Computed values

Crystal & Space group & Theory & Mean atomic volume [A^3/atom] \\
\hline
Ni4Sn5Ge3 & P-43m & DFT (PBEsol) & 18 \\